{"formula": "α-alumina", "sg": "R-3c, no. 167", "case": "P_O defect, 0 charge state, S = 1/2, symmetry close to C2", "xc": "PBEsol on HSE06 geometries", "total spin-up minus spin-down population of the Al atoms [electrons]": 0.11, "total spin-up minus spin-down population of the O atoms [electrons]": 0.30, "total spin-up minus spin-down population of the P atoms [electrons]": 0.59}
{"formula": "wurtzite AlN", "sg": "P63mc", "case": "O on N's site next to a vacancy of N, charge -1, spin 1/2, about Cs symmetry", "xc": "DD-PBE0 on HSE06 geometries", "total spin-up minus spin-down population of the Al atoms [electrons]": 0.72, "total spin-up minus spin-down population of the N atoms [electrons]": 0.27, "total spin-up minus spin-down population of the O atoms [electrons]": 0.01}
{"formula": "silicon (Si)", "case": "Al_Si-Zn_Si complex, q = 0, S = 1/2, approximate Cs symmetry", "xc": "DD-PBE0 on HSE06 geometries", "remark": "the cell is far too small for this state", "total spin-up minus spin-down population of the Al atoms [electrons]": 0.01, "total spin-up minus spin-down population of the Si atoms [electrons]": 0.92, "total spin-up minus spin-down population of the Zn atoms [electrons]": 0.07}
{"formula": "alpha-quartz SiO2", "sg": "P3221", "case": "Al on Si's site next to As on Si's site, charge -1, spin 1/2, about C1 symmetry", "xc": "PBEsol on HSE06 geometries", "remark": "this charge is never the stable one", "total spin-up minus spin-down population of the Al atoms [electrons]": 0.00, "total spin-up minus spin-down population of the As atoms [electrons]": 0.38, "total spin-up minus spin-down population of the O atoms [electrons]": 0.60, "total spin-up minus spin-down population of the Si atoms [electrons]": 0.02}